First-principles data

Compound	Symmetry	Theory	Voigt–Reuss–Hill shear modulus [GPa]	E_VRH [GPa]	Mixing energy relative to Pt and Au in the Fm-3m structure [meV atom⁻¹]	Poisson's ratio (Hill)	Polycrystalline longitudinal sound velocity [km/s]	Speed of sound (shear waves, polycrystal) [km/s]
PtAu	P4/mmm, tetragonal	GGA-PBEsol	42.58	120.3	84.23	0.413	3.745	1.442